| formula | space group | theory | bulk elastic modulus [GPa] |
|---|---|---|---|
| La2InN | P63/mmc | r2SCAN meta-GGA | 61 |
| CuScTe₂ | C2/m | r2SCAN+rVV10 | 50 |
| Sc₅Co | C2/m | r2SCAN meta-GGA | 61 |
| Pd2Be | I4/mmm | r2SCAN meta-GGA | 183 |
| CaCu2Si | P21/c | r2SCAN meta-GGA | 86 |
| Zr₅As₂Te₄ | R-3m | r2SCAN+D4 | 54 |
| Dy₂Nb₃Si₄ | Pnma | r2SCAN meta-GGA | 145 |
| Sc₄AsS₃ | R-3m | r2SCAN meta-GGA | 100 |
| copper vanadium selenide (Cu₃VSe₄) | I-42m | r2SCAN meta-GGA | 75 |
| In17CrMo3O36 | P1 | r2SCAN meta-GGA | 167 |
| Pt₃Bi₄Te₂ | P2₁ | DFT (PBEsol) | 99 |
| SrCaMgP₂ | Cmc2₁ | r2SCAN+rVV10 | 50 |
| Ti₂FeRu₄RhB₂ | P2/m | r2SCAN meta-GGA | 259 |
| Zr₆ON₅ | C2/m | r2SCAN meta-GGA | 248 |
| CrGeO₄ | I4₁md | r2SCAN meta-GGA | 258 |
| Ti₃IrN | Cmcm | r2SCAN meta-GGA | 217 |
| Lu₂CH₂ | P-3m1 | r2SCAN meta-GGA | 109 |
| U2RuC2 | I4/mmm | r2SCAN meta-GGA | 182 |
| Bi₈Se₉ | R-3m | r2SCAN+rVV10 | 35 |
| Ca5Ge3H | I4/mcm | r2SCAN meta-GGA | 46 |
| terbium cobaltite (TbCoO₃) | Pnma | r2SCAN+rVV10 | 228 |
| Sc₆N₅ | C2/m | r2SCAN+rVV10 | 178 |
| LaFe₂Si₂ | I4/mmm | DFT (PBEsol) | 127 |
| Ru63Pt | Fmm2 | r2SCAN meta-GGA | 339 |
| Y₃U₂Ru₄ | C2/m | r2SCAN meta-GGA | 105 |
| palladium phosphide sulfide (PdPS) | Pbcn | r2SCAN+rVV10 | 71 |
| BaPbSi₂O₆ | Cmcm | r2SCAN+rVV10 | 71 |
| TaNb3Se2 | P4mm | r2SCAN meta-GGA | 64 |
| Sc₅Bi₄Te | I4/m | r2SCAN+rVV10 | 67 |
| MgHgSi₂P₄ | I-4 | r2SCAN+rVV10 | 84 |
| diiron silicide (Fe₂Si) | P-3m1 | r2SCAN meta-GGA | 242 |
| BaLaN₄ | C2 | r2SCAN meta-GGA | 80 |